amorphous Al2O3 between W(110) electrodes with 6.2 more O per nm², W atom (bonded to 1 O at 2.03 Å, 8 W at 2.58 to 3.26 Å and 1 Al at 3.22 Å; 2.1 Å from the defect's centre; in the electrode's outer plane) at an O vacancy (1.4 Å outside the electrode's outer plane) in a stack / r2SCAN (remark: one small model of the interface; the stack has a lower, rebuilt form) / ground-state Bader charge of W 0.21 e
a-HfO2 functionalized with OH at 6.7 groups/nm², N atom (in C12H29N3Ta; bonded to C and Ta) of the adsorbed product of the step O-H* + Ta(NtBu)(NEt2)3 → O-Ta(NtBu)(NEt2)2* + HNEt2, coverage 0.84 per nm² / r²SCAN ΔSCF on r²SCAN+rVV10 geometries (remark: its lab check passed, but had no case like this; one small patch, and a learned potential made the glass; the product may have lower forms) / EB(N 1s) (adsorbate-free surface E_vac = 0, calibrated to one experimental line) 400.86 eV
amorphous Ga-Zn oxide (Ga:Zn = 2:1), Ga atom (bonded to 4 O; 3.12 Å from the defect) at an O vacancy (charge +2; the missing O was bonded to 3 Ga; nearest metals Ga at 2.0 Å, Ga at 2.5 Å, Ga at 3.1 Å, Ga at 3.5 Å and Ga at 3.5 Å) / r2SCAN (remark: such values missed their lab check; a learned potential made the glass) / C_Q (e²qQ/h) of ⁷¹Ga 23.6 MHz / quadrupolar asymmetry 0.03
gas-phase dissociative ionization e⁻ + ZrCl3(hfac) → ZrCl2(hfac) + Cl⁺ + 2 e⁻, hfac: hexafluoroacetylacetonato / r²SCAN-D4//ωB97X-D3(BJ) (remark: not checked against measurements) / 0 K thermochemical threshold energy 16.61 eV
interstitial O in amorphous In2O3, mean over 6 sites with 3 In around the defect's anion / HSE06 (remark: a learned potential made the glass; not checked against measurements; it may sooner change its charge at most sites; a lower hop is often missed) / lowest single-hop barrier (charge -2, the spare oxide ion moves on) 0.69 eV
GaN, As_N–Va_N pair, net spin 0 μB at charge +3 and 1 μB at charge +2, in a metastable form at charge +2 / HSE06 (remark: one charge is never the lowest (negative U); such barriers missed their lab check, and real ones can be far lower) / non-radiative electron-capture barrier by Marcus theory, starting from charge state +3 0.95 eV / classical h⁺ capture barrier (CCD curve crossing, q_initial = +2) 0.02 eV / Eb (Marcus), hole capture, q = +2 0.03 eV
aqueous acid etch step on an oxidized Zr nitride surface (cluster Zr(OH)3-NH2, Zr-N bond hydrolyzed with H3O⁺), 3 further explicit waters, etchant at 1 mol/L, hydrolysis / r²SCAN-D4/SMD//B3LYP-D4 (remark: this method missed its lab check; the change with temperature is unreliable; the metal has fewer neighbors than in many solids, so may react far more easily than its film; the metal may hold too few waters; ωB97M-V's barriers on metals are below measured ones) / base-10 logarithm of the per-bond Eyring rate in s⁻¹ at 80 °C and an etchant concentration of 1 mol L⁻¹ 5.4 / base-10 logarithm of the per-bond Eyring rate in s⁻¹ at 160 °C and an etchant concentration of 1 mol L⁻¹ 6.7
reaction Ru(tmm)(CO)3* → Ru(tmm)(CO)2* + CO* on Al-terminated RuAl(100) precovered with 14.9 Al per nm², 1.61 nm² cell, tmm: trimethylenemethane / harmonic transition-state theory on optB88-vdW//rev-vdW-DF2 (remark: the same calculation in rev-vdW-DF2 missed its lab check on clean surfaces' barriers; the surface itself rearranges; an adsorbed state may be short-lived; the saddle has no imaginary mode on a rigid slab; the layer is metastable; may be too fast, as any rise to the separated fragments isn't counted) / log₁₀ of the forward rate constant kf (s⁻¹) at 200 °C 12.4 / log₁₀ of the forward rate constant kf (s⁻¹) at 300 °C 12.4 / log₁₀ of the forward rate constant kf (s⁻¹) at 400 °C 12.5
amorphous Al2O3 on amorphous InGaZnO4, added Cl atom (bonded to 1 Ga at 2.48 Å, 1 In at 2.60 Å and 1 Zn at 2.62 Å; 1.8 Å into the amorphous InGaZnO4 from the interface) at an O vacancy with added 2 Cl (charge 0; 0.9 Å into the amorphous InGaZnO4 from the interface) in a stack / r²SCAN ΔSCF on HSE06 geometries (remark: atoms' shifts narrowly missed their lab check; one small model of the interface; includes a wider rearrangement of the stack) / XPS binding energy of Cl 2p3/2 from the valence-band edge of amorphous InGaZnO4, with single-line calibration to experiment 196.82 eV
freestanding (100)-oriented Hf0.5Zr0.5O2 thin film 6 cation layers thick, cut from the ferroelectric orthorhombic Pca2_1 phase, polar axis c, Hf and Zr in alternate planes, 1×2 cell, bare, doped with 1 N for O and 1 F for O per 51 Å² cell, dopants in the outermost cation layer at the face with the lower vacuum level before doping / one-shot HSE06 on r²SCAN+rVV10 orbitals and geometries (remark: the same calculation in r2SCAN+rVV10 missed its lab check; the doped film is only metastable; the doped film is only metastable with the dopants in the middle) / dopant segregation energy ΔE_seg from the middle of the film (negative when favoured) -0.869 eV per N
α-cristobalite SiO2(101) slab bearing 4.9 single silanols (≡Si-OH) per square nanometer of surface, band of the Si-O stretch of O bonded to Hf and Si (mixed with the Hf-O stretch of O bonded to Hf and Si; one mode per cell) at the reacting site before the step O-HfCl3* + HCOOH → O-HfCl2(O2CH)* + HCl (earlier: HfCl4 binds at O-H and loses Cl as HCl), 1.6 nm² cell / PBEsol (remark: not checked against measurements; rough, from few k-points) / in-plane infrared intensity Ix + Iy per cell 240 km/mol
one W adatom at the triangular-microfaceted B step of the Zr(0001) surface / r²SCAN+rVV10 (remark: this method missed its lab check on barriers; the adatom is metastable, as it's lower once it enters or rearranges the surface; it may sink or react before it hops; the slab's magnetism may be an artefact) / terrace hopping barrier, upper terrace 0.199 eV / energy barrier for hops parallel to the step, at its lower edge 0.179 eV / Ea for step descent by hopping (initial state at the upper step edge) 2.158 eV / Ehrlich–Schwöbel barrier via hopping (saddle-point energy at the step minus that on the terrace) 0.567 eV / energy barrier for an adatom at the upper step edge to descend by exchange with a step-edge atom 0.037 eV / step-edge (Ehrlich–Schwoebel) barrier for interlayer exchange, descent saddle minus terrace saddle -1.554 eV
anatase TiO2 in I41/amd, Y on Ti's site, net spin 1 μB at charge 0 and 0 μB at charge -1 / r²SCAN + one-dimensional multiphonon theory with HSE06 coupling (remark: the same atoms are lower as another defect; the host also self-traps holes; from an extrapolated curve; such values missed their lab check badly, and real capture can be far faster) / hole-capture cross section of the -1 charge state at room temperature, direct multiphonon process 2.4e-16 cm²
ZrSi2 in Cmcm, orthorhombic, Ir_Si, the lowest of the inequivalent sites / RPBE on r²SCAN geometries (remark: not checked against measurements) / solution energy of Ir relative to bulk Ir and bulk Si -0.22 eV
hydroxylated wurtzite ZnO(0001), with 5.6 bridging OH per nm², ordered monolayer of the silanetriol C10H7F17O3Si (O-H* + R-Si(OH)3 → O-Si(OH)2R* + H2O, R = 1H,1H,2H,2H-perfluorodecyl), 2.22 molecules per nm², 2 per cell / rev-vdW-DF2 (remark: this kind of calculation missed its lab check; the polar slab has an unscreened field; the silanes aren't cross-linked; protons moved, so the layer isn't quite the equation's product; includes a rearrangement of the surface) / ML thickness (top atom of uncoated substrate to top atom of film, leaving out H) 10.4 Å
Si in Fd-3m, cubic, substitutional Zr on the Si site at the 90° Shockley partial dislocation, Burgers vector 1/6⟨112⟩, line along ⟨110⟩, glide plane (111), core structure: glide set, with the single-period reconstruction, one defect per 15.4 Å of line / r2SCAN / Zr nearest-neighbour distance at the dislocation core (q = 0) 2.59 Å / Loewdin partial charge of the zirconium atom at the dislocation core, for overall defect charge 0 0.50 e / core-centre distance of the minimum-energy site, charge 0 0.9 Å / excess Voronoi volume, in the undecorated dislocation core, of the lowest-energy site for defect charge 0 -1.2 %
a Si dangling bond (backed by three Si) near the interface of HfO2 on Si(001), 0.7 Å into the Si from interface 2, the lower (001) face of Si against HfO2, total charge 0, reaction: Si• + H2 → Si-H + H / HISS (remark: one path at one site in one model; the bonds that change differ from those named; the same calculation in HSE06 missed its lab check) / ΔE of reaction, isolated reactants to isolated products 1.02 eV
Ga dissolved interstitially in a-SiCN:H with 21% H, charge +1, Fermi level at mid-gap, mean over cells' lowest sites / PBEsol on r²SCAN geometries (remark: not checked against measurements; the glass is a bond-switching model; the guest binds to a flaw of the glass in some cells; the glass settled further in some cells) / incorporation energy with respect to bulk Ga 0.29 eV
interstitial N in the subsurface of Si-terminated tetragonal WSi2(112), the most weakly bound atom of an adsorbed layer of 9.7 N atoms/nm² (8 per cell), with the others left on the surface, most stable site 2.15 to 4.3 Å deep / r²SCAN+rVV10 on rescaled rev-vdW-DF2 geometries (remark: the same calculation in rev-vdW-DF2 missed its lab check on pure metals; the layer reconstructs the surface, and other reconstructions may be lower; reference state: metastable, as a structure with one of the layer's atoms under the surface lies lower) / energy relative to adsorbed N 2.84 eV
bare β-Mo2N(001), etch step *NH2 + *NH → *N + NH3(g) (NH3 forming from NH2 and a neighbouring NH; once the site has reacted with 3 HBr), 1.44 nm² cell / RPBE//r²SCAN+rVV10 (remark: not checked against measurements; its electronic state is in doubt; other bonds change too; r2SCAN+rVV10's magnetism here may be an artefact; the surface is metastable, as it has a lower form) / product desorption energy 0.48 eV
clean AlN(10-10) with adsorbed WCl5, coverage 1.08 per nm², intact / RPBE-D3//r²SCAN+rVV10 (remark: not checked against measurements; at best metastable, as a reacted form is lower in r2SCAN+rVV10) / electronic adsorption energy ΔE_ads, exothermic negative -5.26 eV
adsorbed CH3 on CoAl(110) (mixed Al/Co termination, PF3 precoverage 3.3 nm⁻²), 0.91 nm² cell / RPBE//rev-vdW-DF2 (remark: the same calculation in rev-vdW-DF2 missed its lab check on clean surfaces) / adsorbate binding energy (negative = attractive) -1.66 eV / adsorption energy relative to that on the clean surface (positive = destabilized) 0.03 eV
α-Al2O3 in R-3c, rhombohedral, Zn_Al–H_i pair, net spin 0 μB at charge 0 and 1 μB at charge -1, in a metastable form at charge 0 / HSE06 (remark: one charge is never the lowest (negative U)) / (0/1-) defect level above the top of the valence band 6.37 eV / (0/1-) defect level below the bottom of the conduction band 1.74 eV
4H-SiC, Ga_Si–Va_C pair, 4H polytype, charge -1, on the C site with 4 Si at 1.89 Å and the Si site with 4 C at 1.89 to 1.90 Å / r2SCAN (remark: such values missed their lab check) / initial-state shift in C 1s core-electron binding energy (ΔCEBE) from its perfect-crystal value, for a single atom 3.9 Å from the defect center -0.30 eV